Simulation summary

crystal & method & remark & result \\
\hline
P-3m1 SrMg2N2(0001) on Fd-3m Ge(111) & r2SCAN+rVV10 & - & work of separation 1.53 J/m²; shortest distance across 1.90 Å; interface dipole -2.61 eV \\
P-3m1 ZrTe2(0001) on Fm-3m Cs2ZrCl6(110) & r2SCAN+rVV10 & this method failed a lab check: work of separation & work of separation 0.141 J/m² \\
film of face-centered cubic Pt(100) on cubic HfN(100) & r2SCAN+rVV10 & - & work of separation 4.38 J/m²; shortest distance across 2.23 Å; contact potential 3.65 eV \\
film of orthorhombic Sb2S3(100) on orthorhombic GeSe(001) & r2SCAN+rVV10 & - & work of separation 0.425 J/m²; shortest distance across 3.44 Å; interface dipole 0.170 eV \\